First-principles data

[ωB97X-D3(BJ)] gaseous iPrOH⁺, doublet, cation of: isopropanol: Hirshfeld Nα − Nβ for the CH group = 0.22, Hirshfeld Nα − Nβ for the OH group = 0.33